First-principles data

rev-vdW-DF2 predicts that YGe$_2$InTe$_5$ [P3m1] (under biaxial strain of -3% in the (0001) plane) has a unit cell dimension a of 4.147 Å, a c lattice constant of 17.53 Å, a ρ of 6.280 g cm⁻³, an average nearest-neighbor distance of 2.926 Å, a minimum first-shell coordination distance d$_{min}$ of Te of 2.847 Å and a longest Te–neighbour distance in the first coordination sphere of 3.192 Å.
r²SCAN gives TaPbS$_2$ [P6$_3$/mmc] a C$_{44}$ of 7.65 GPa and a polycrystalline Poisson's ratio ν (Hill average) of 0.334.
GGA-PBEsol gives CsKAgSbCl$_6$ [P4/nmm] (remark: doubtful) a harmonic average of the effective mass of holes over crystal directions of 0.378 m_e.
GGA-PBEsol predicts that MnFeGe [P6$_3$/mmc] (+6.75% shear, axes [1-100] and [0001]) has an average nearest-neighbor distance of 2.387 Å, a minimum first-shell coordination distance d$_{min}$ of Mn of 2.486 Å and a longest Mn–neighbour distance in the first coordination sphere of 2.729 Å.
GGA-PBE predicts that TiSiC$_2$ [R3m] (ε = +2% along [0001], all other strain components zero) has an average nearest-neighbor distance of 1.957 Å, a minimum first-shell coordination distance d$_{min}$ of Si of 1.937 Å and a longest Si–neighbour distance in the first coordination sphere of 1.937 Å.
PET-OMat-S+D3(BJ) (machine-learned potential) gives CdSnO3 [Pnma] (+0.75% uniaxial strain along [010]) a V/N of 12.5 Å^3/atom.
LDA predicts that AlB$_5$N$_4$P$_2$ [P3m1] (remark: doubtful: it includes the strain energy of another functional's geometry) has an E$_f$ of -0.38 eV atom⁻¹.
r²SCAN gives Ba2FeNbO6 [P4/mmm] (started as P4/mmm) (remark: not the ground state) a unit cell dimension a of 4.034 Å, a c lattice constant of 8.268 Å, a ρ of 6.412 g cm⁻³, an average nearest-neighbor distance of 2.150 Å and a smallest separation between any iron atom and another atom of 2.017 Å.
LAK predicts that Hg$_2$AsF [P-6m2] (under biaxial strain of -1.5% in the (0001) plane) has a density of electronic states g(E) within roughly 0.2 eV on either side of the Fermi level of 0.243 states/eV per atom and a Fermi velocity averaged over the Fermi surface of 6.579 10⁵ m/s.
r2SCAN+D3(BJ) predicts that AgAsSe$_2$ [R-3m] (at 1 GPa) has a calculated band-gap energy of 0.00 eV. In experiments on AgAsSe2 (rocksalt (B1), Fm-3m) at ambient pressure, the band gap is 0.9 eV.
GGA-PBE predicts that SnGeSi$_4$O$_{12}$ [C2] (at 2 GPa) has a calculated band-gap energy of 3.64 eV.
GLLB-SC predicts that Ba$_2$SnTiO$_6$ [P4mm] (remark: doubtful) has a harmonic average of the effective mass of holes over crystal directions of 1.268 m_e.
GGA-PBEsol predicts that SnPtS4 [Imma] (+1.5% shear strain between [100] and [010]) (remark: doubtful) has an effective mass of electrons of 0.44 m_e.
GGA-PBE gives ScInGa$_2$O$_6$ [R3] (lattice fixed to that of ScAl$_2$InO$_6$) a calculated direct band gap of 3.581 eV.
HSE06@PBE predicts that In2SeS [Pmn21] has a calculated direct band gap of 1.930 eV.
rev-vdW-DF2 gives FeNbS$_4$ [P-6m2] a V/N of 17.6 Å^3/atom.